| Formula | Symmetry | Case | Functional | Remark | Result |
|---|---|---|---|---|---|
| wurtzite BeO | No. 186 | phosphorus atom occupying an oxygen lattice site, charge state 0, 1 unpaired electron, defect density 1e20 cm⁻³, isotropic average | r2SCAN + T-matrix and Boltzmann transport | this method missed its lab check; leaves out scattering by the defect's spin or reorientation; the change in the bonds probably reaches beyond the atoms calculated | lattice contribution to the thermal conductivity at 200 K 156 W m⁻¹ K⁻¹; lattice contribution to the thermal conductivity at 400 K 110 W m⁻¹ K⁻¹; lattice contribution to the thermal conductivity at 600 K 82.3 W m⁻¹ K⁻¹ |
| single adatom of Co on Ta(110) with one quarter of its top-layer sites taken by In | - | - | transition-state theory on PBEsol with r2SCAN+rVV10's prefactor | not checked against measurements; functionals disagree on its spin; the added element's arrangement is assumed; the prefactor is assumed, and may be tenfold off | surface exchange rate per path for the adatom at 25 °C 0.29 s⁻¹; surface exchange rate per path for the adatom at 100 °C 130 s⁻¹; surface exchange rate per path for the adatom at 250 °C 130000 s⁻¹; surface exchange rate per path for the adatom at 400 °C 5.8e+06 s⁻¹ |
| monoclinic HfO2 | P21/c | Si on Hf's site, charge +1, spin 1/2, about C1 symmetry, nucleus: O with 3 Hf at 2.04 to 2.14 Å, 2.71 Å from the atom with the most spin | hybrid DFT (HSE06) | - | principal component of A(¹⁷O) with the smallest absolute value -0.27 MHz; principal component of A(¹⁷O) with the second-largest magnitude -0.41 MHz; ¹⁷O principal hyperfine coupling constant (largest in magnitude) -15.9 MHz; core-polarisation term of the isotropic ¹⁷O HFCC 4.24 MHz |
| anatase modification of TiO2 | - | (001) epi layer, fully strained to CaRuO3, sp. gr. I41/amd | DFT-LDA | not checked against measurements | strain energy relative to the unstrained cell 4.0 meV per formula unit; mean in-plane stress (positive for tension) 2.4 GPa; applied biaxial strain (positive for tension) 0.80 % |
| gas-phase reaction RhCl(CO)2 + N2H4 → Rh(NH2NH)(CO)2 + HCl | - | - | r2SCAN-D4//ωB97X-D3(BJ) | the same calculation in ωB97M-V missed its lab check on activation energies | singlet TS enthalpy at 298 K with respect to the isolated reactants (step 1 of 2) -66.1 kJ mol⁻¹ |
| clean amorphous InGaZnO4 surface | - | Zn atom (in C2H5Zn; bonded to C, and to 2 O of the surface) of reacted ZnEt2 (split into C2H5Zn (on O) and C2H5 (on In)), surface concentration Γ = 0.86 nm⁻² | PBEsol ΔSCF on r2SCAN+rVV10 geometries | its lab check passed, but had no case like this; one small patch, and a learned potential made the glass; its calibration, in a metal, may not carry over; other products may be lower | Zn 2p3/2 binding energy (referenced to the vacuum level of the adsorbate-free surface, calibrated to one measured line) 1027.09 eV |
| gaseous InCl3(NCMe) | - | name: (acetonitrile)trichloroindium | B2GP-PLYP-D3(BJ)//ωB97X-D3(BJ) | not checked against measurements | IE_v 10.73 eV; IP_ad 9.82 eV; adiabatic electron affinity (AEA) with the anion as a loose complex of fragments 1.95 eV; anion vertical detachment energy (anion consists of loosely bound fragments) 3.96 eV |
| Ti5Si3 | No. 193 | Al dissolved, rich limits from the elemental reference phases or the onset of spontaneous vacancy formation, neglecting secondary compound phases | PBEsol on r2SCAN geometries | not checked against measurements | equilibrium interstitial diffusion activation energy Q in the Ti-rich limit, measured from its lowest-energy site 3.59 eV; equilibrium interstitial diffusion activation energy Q in the Si-rich limit, measured from its lowest-energy site 3.07 eV |